Calculations on cubic indium arsenide (F-43m, no. 216) with PET-MAD-S 1.6 (machine-learned potential) yield a shear modulus (Hill average) of 23.46 GPa, a Young's modulus (Hill average) of 61.63 GPa and an energy relative to the wurtzite structure of -4.02 meV/atom. When it is measured, the shear modulus is 31.4 GPa (zincblende, isotropic polycrystal average) and the Young's modulus is 76 GPa (polycrystal). With PET-OMat-S (machine-learned potential), we obtain for IrCo7 (Fmmm) a shear modulus (Hill average) of 94.07 GPa, a Young's modulus (Hill average) of 236.5 GPa, a Poisson's ratio (Hill average) of 0.257, a longitudinal speed of sound in a polycrystal of 5.113 km/s, a transverse speed of sound in a polycrystal of 2.925 km/s and an elastic Debye temperature of 429.7 K. With SevenNet-0 (machine-learned potential), we obtain for Hf₃CoPd₂Ge₃ (Amm2, no. 38) a shear modulus (Hill average) of 37.16 GPa and a Young's modulus (Hill average) of 103.0 GPa. Calculations on TaNbN2 (Imm2) with MACE-MPA-0 (machine-learned potential) yield a shear modulus (Hill average) of 145.1 GPa, a Young's modulus (Hill average) of 380.8 GPa, a Poisson's ratio (Hill average) of 0.312, a longitudinal speed of sound in a polycrystal of 6.811 km/s, a transverse speed of sound in a polycrystal of 3.562 km/s and an elastic Debye temperature of 534.1 K. With PET-OMat-S (machine-learned potential), we obtain for TaRuNiAl (P4mm) a shear modulus (Hill average) of 59.20 GPa, a Young's modulus (Hill average) of 161.1 GPa, an elastic constant C11 of 253.7 GPa, an elastic constant C12 of 137.3 GPa, an elastic constant C13 of 179.1 GPa and an elastic constant C33 of 233.4 GPa. With PET-OMat-S (machine-learned potential), we obtain for MnFePtPd (Pmmm, no. 47) (remark: not the ground state) a shear modulus (Hill average) of 65.41 GPa, a Young's modulus (Hill average) of 170.3 GPa, a Poisson's ratio (Hill average) of 0.302, a longitudinal speed of sound in a polycrystal of 4.400 km/s, a transverse speed of sound in a polycrystal of 2.344 km/s and an elastic Debye temperature of 320.7 K. With DFT-PBEsol, we obtain for YSc₂N₃ (P4/mmm, no. 123) (remark: doubtful) a shear modulus (Hill average) of 145.7 GPa, a Young's modulus (Hill average) of 349.4 GPa, an elastic constant C11 of 386.7 GPa, an elastic constant C12 of 96.28 GPa, an elastic constant C13 of 94.52 GPa and an elastic constant C33 of 396.1 GPa. With SevenNet-l3i5 (machine-learned potential), we obtain for HfSi₃O₈ (Immm, no. 71) a shear modulus (Hill average) of 130.5 GPa and a Young's modulus (Hill average) of 332.6 GPa. Calculations on TaNbVN₃ (P3m1, no. 156) with SevenNet-l3i5 (machine-learned potential) yield a shear modulus (Hill average) of 111.3 GPa, a Young's modulus (Hill average) of 283.5 GPa, an elastic constant C11 of 337.2 GPa, an elastic constant C12 of 99.33 GPa, an elastic constant C13 of 132.3 GPa and an elastic constant C33 of 526.0 GPa. With rigid-ion Morse (force field), we obtain for ordered Sr₀.₅Ca₀.₅ZrO₃ (Cmmm, no. 65) a shear modulus (Hill average) of 98.66 GPa, a Young's modulus (Hill average) of 247.9 GPa, a Poisson's ratio (Hill average) of 0.257, a longitudinal speed of sound in a polycrystal of 7.835 km/s, a transverse speed of sound in a polycrystal of 4.483 km/s and an elastic Debye temperature of 619.2 K. Calculations on YSc₄N₅ (Immm, no. 71) with PET-MAD-S 1.6 (machine-learned potential) yield a shear modulus (Hill average) of 152.2 GPa, a Young's modulus (Hill average) of 356.8 GPa, a Poisson's ratio (Hill average) of 0.172, a longitudinal speed of sound in a polycrystal of 9.042 km/s, a transverse speed of sound in a polycrystal of 5.692 km/s and an elastic Debye temperature of 815.4 K. Calculations on MnFe₂Ni₃ (Pmma, no. 51) with PET-OMat-S (machine-learned potential) yield a shear modulus (Hill average) of 70.67 GPa, a Young's modulus (Hill average) of 174.3 GPa, a Poisson's ratio (Hill average) of 0.233, a longitudinal speed of sound in a polycrystal of 4.924 km/s, a transverse speed of sound in a polycrystal of 2.906 km/s and an elastic Debye temperature of 426.8 K.